Simulation summary

FeB-type TiSi, (001) surface plane, t_film = 7.4 Å by PBEsol -> γ_surf 2.70 J/m^2
Mn1 Pd4 Zn1 (P21/m, #11), (010) surface plane, t_film = 4.1 Å by MACE-MPA-0 (machine-learned potential) (remark: not the ground state) -> γ_surf 1.35 J/m^2
FeSi-type RuSi (P213), (001) surface, 7.0 Å film by SevenNet-l3i5 (machine-learned potential) -> γ_surf 1.80 J/m^2
C1 Ge1 Si2 (P3m1, #156), (11-20) surface plane, t_film = 5.2 Å by PBE (remark: doubtful: it includes the strain energy of another functional's geometry) -> γ_surf 0.56 J/m^2